compound & symmetry & system & method & free-carrier plasma frequency ω$_p$ [eV] \\
\hline
Ba$_2$IrGa & R3m, no. 160 & - & r2SCAN, from the optical spectrum & 2.14 \\
PrSbTe & P4/nmm & wavelength: 633, thickness: 10 & r2SCAN, from the optical spectrum & 4.17 \\
C36 MgNi2 & P63/mmc & - & r2SCAN, from the optical spectrum & 3.48 \\
Sc$_4$Zn & I4/mmm, no. 139 & - & r2SCAN, from the optical spectrum & 3.10 \\
Ta3B2 & P4/mbm & - & r2SCAN, from the optical spectrum & 4.75 \\
SbTe$_2$Se$_6$ & P$\bar{3}$1m, no. 162 & - & r2SCAN+rVV10, from the optical spectrum & 2.47 \\
HfPd2 & I4/mmm & - & r2SCAN, from the optical spectrum & 4.82 \\
parkerite (Ni$_3$Bi$_2$S$_2$) & - & - & r2SCAN, from the optical spectrum & 3.82 \\
Sc$_7$Ga$_2$Te$_2$ & Imm2, no. 44 & - & r2SCAN+rVV10, from the optical spectrum & 1.37 \\
SrCu$_9$Zn$_2$ & I4$_1$/amd, no. 141 & wavelength: 633, thickness: 10 & PBEsol, from the optical spectrum & 4.50 \\
In2Sn3Bi2 & Pnnm & - & r2SCAN+rVV10, from the optical spectrum & 5.25 \\
HfPdCuIn & F-43m & - & r2SCAN+rVV10, from the optical spectrum & 4.28 \\
Ti$_8$Al$_4$CN$_3$ & P$\bar{3}$m1, no. 164 & - & r2SCAN+rVV10, from the optical spectrum & 3.23 \\
La$_4$TaN$_5$ & I4, no. 79 & - & r2SCAN, from the optical spectrum & 3.32 \\
Cu$_6$Au$_5$Si & Immm, no. 71 & - & r2SCAN, from the optical spectrum & 6.12 \\
NiAs-type chromium antimonide & - & - & r2SCAN, from the optical spectrum & 2.99 \\